{"compound": "amorphous In-Ga-Zn oxide (In:Ga:Zn = 1:4:1)", "system": "Ga atom (bonded to 4 O at 1.83 to 1.96 Å), defect-free, quenched sample 8", "method": "DFT (r2SCAN)", "remark": "such values missed their lab check; a learned potential made the glass", "⁷¹Ga quadrupole coupling constant (C_Q) [MHz]": 24.1, "asymmetry parameter η of the electric field gradient tensor": 0.85}